ThSb in Pm-3m by r2SCAN+rVV10 -> states at the Fermi level 0.52 per eV per atom